DFT results

crystal; symmetry; functional; near-Fermi-level density of states (DOS, window half-width ≈ 0.4 eV) [states/eV per atom]
YTh3; No. 221; r2SCAN; 1.516